Simulation summary

DFT (r2SCAN) gives Ga<sub>4</sub>Ag<sub>6</sub>Sr (space group No. 187) an avg. Bader charge (Sr) of 1.41 e, an avg. Bader charge (Ag) of -0.29 e and an avg. Bader charge (Ga) of 0.09 e.
DFT (r2SCAN) gives SrPdCuZn2 (space group Imm2) an avg. Bader charge (Sr) of 1.39 e, an avg. Bader charge (Pd) of -0.94 e, an avg. Bader charge (Cu) of -0.24 e and an avg. Bader charge (Zn) of -0.11 e.
DFT (r2SCAN) gives RbOsO3 (space group P6_3/mmc) an avg. Bader charge (Rb) of 0.90 e, an avg. Bader charge (Os) of 2.16 e and an avg. Bader charge (O) of -1.02 e.
DFT (r2SCAN) gives MoNd<sub>2</sub>Te<sub>4</sub>O<sub>14</sub> (space group No. 2) an avg. Bader charge (Nd) of 2.32 e, an avg. Bader charge (Mo) of 2.70 e, an avg. Bader charge (Te) of 2.41 e and an avg. Bader charge (O) of -1.21 e.
DFT (r2SCAN) predicts that ScY<sub>3</sub>C<sub>2</sub>Se<sub>2</sub> (space group No. 156) has an avg. Bader charge (Y) of 1.85 e, an avg. Bader charge (Sc) of 1.77 e, an avg. Bader charge (C) of -2.27 e and an avg. Bader charge (Se) of -1.39 e.
r2SCAN+U predicts that NpMgO<sub>4</sub> (space group No. 65) has an avg. Bader charge (Mg) of 1.78 e, an avg. Bader charge (Np) of 2.86 e and an avg. Bader charge (O) of -1.16 e.
DFT (r2SCAN) predicts that strontium molybdate (space group No. 14) has an avg. Bader charge (Sr) of 1.70 e, an avg. Bader charge (Mo) of 2.69 e and an avg. Bader charge (O) of -1.10 e.
DFT (r2SCAN) gives CaLa4Co2 (space group P-1) an avg. Bader charge (Ca) of 0.57 e, an avg. Bader charge (La) of 0.50 e and an avg. Bader charge (Co) of -1.28 e.
DFT (r2SCAN) gives Pt<sub>6</sub>MgSb (space group No. 123) an avg. Bader charge (Mg) of 1.66 e, an avg. Bader charge (Pt) of -0.46 e and an avg. Bader charge (Sb) of 1.12 e.
r2SCAN+rVV10 predicts that tin ditelluride (space group No. 122) has an avg. Bader charge (Sn) of 0.77 e and an avg. Bader charge (Te) of -0.39 e.
DFT (r2SCAN) gives InCu<sub>2</sub>Ca<sub>2</sub> (space group No. 71) an avg. Bader charge (Ca) of 1.33 e, an avg. Bader charge (Cu) of -0.84 e and an avg. Bader charge (In) of -0.99 e.
DFT (r2SCAN) predicts that Zn<sub>2</sub>Cu<sub>2</sub>BaAs<sub>3</sub> (space group No. 63) has an avg. Bader charge (Ba) of 1.34 e, an avg. Bader charge (Cu) of 0.18 e, an avg. Bader charge (Zn) of 0.49 e and an avg. Bader charge (As) of -0.89 e.